the solid phase of Mn(CO)5H (molecular crystal, space group C2/c, 4 formula units per primitive cell) was studied in rev-vdW-DF2, where its mean bond length ⟨d(Mn–C)⟩ equals 1.831 Å, its minimum intermolecular H–H distance equals 2.25 Å, its smallest intermolecular O–C separation equals 3.15 Å, its minimum intermolecular O–O distance equals 3.06 Å and its smallest intermolecular Mn–O separation equals 3.91 Å.